{"formula": "BaLa2Ru", "sg": "#59", "xc": "r2SCAN", "NN La–Ru separation [Å]": 2.63, "NN Ba–La separation [Å]": 4.10}
{"formula": "Fe3RhAl4", "sg": "P4/mmm", "xc": "r2SCAN", "NN Rh–Al separation [Å]": 2.55, "NN Fe–Al separation [Å]": 2.56}